At the PBE+D3(BJ) level, Janus SSeSn (P3m1, trigonal) shows a theoretical smallest direct gap of 1.238 eV. According to GGA-PBE, LiNbO3 (C2/m) has a theoretical electronic band gap of 3.7 eV. In experiments on LiNbO3 (R3c), the band gap is 4.19 eV (ultraviolet reflectivity). According to TPSS, beta-Ge3N4 (P63/m) has a theoretical smallest direct gap of 2.213 eV. According to GGA-PBEsol, an antimony substitutional on sulfur in a sheet of SSeZr (1 in 12) (remark: doubtful) has a substitutional energy of 3.0 eV. At the PBE+D3(BJ) level, tetragonal LuOI (lutetium oxide iodide) (P4/nmm, tetragonal) shows a theoretical largest gap near EF of 3.275 eV and a theoretical HOMO-LUMO energy gap ΔEHL of 3.275 eV. According to HSE06@PBE, trigonal Bi2CaMg2(11-20) (P-3m1, trigonal) (7.1 Å film) has a valence band maximum below the vacuum level of 4.4 eV. At the GFN1-xTB (tight binding) level, orthorhombic NbSSe3W (Pmm2, orthorhombic) (remark: doubtful: the cells may differ in a second way, such as a distortion that only some of them made, so their differences needn't come from the stated change) shows an electronic density of states near the Fermi level (within about 0.4 eV) of 0.551 states/eV per atom. At the GGA-PBE level, monoclinic NbO8TaY2 (P2, monoclinic) shows a harmonic average of the effective mass of holes over crystal directions of 1.855 m₀ and a ΔE_mix vs. P2/c YNbO4 and P2/c YTaO4 of 0.250 meV atom⁻¹. According to GGA-PBE, tetragonal B2La3N3Ni2(1 0 0) (I4/mmm, tetragonal) (3.7 Å film) has an electron work function of 2.4 eV. According to PBE+D2, MnCoP (Pnma) has an electronic density of states near the Fermi level (within about 0.4 eV) of 0.512 states/eV per atom, a spin polarisation of the electronic states near the Fermi level of -16.65 % and a highest spin magnetic moment among all atomic sites of 2.528 μB. At the LDA level, an arsenic substitutional on silicon (site 4 of 5) in monoclinic C3Si5 (Pm, monoclinic) (1 in 20) shows a substitutional energy of 0.8 eV. According to PET-OMat-S (machine-learned potential), Al substituting for In in hcp In (P63/mmc) (1 in 36) has a substitutional energy of 0.5 eV.